According to r²SCAN+rVV10, C6H6 adsorbed on bare Mo(110) (1.12 nm² cell) has a shortest distance from the molecule's C to the surface's Mo of 2.19 Å, an elongation of the molecule's most stretched C-C bond on adsorption of 5 % and a net Bader charge of the adsorbed molecule of -0.97 e.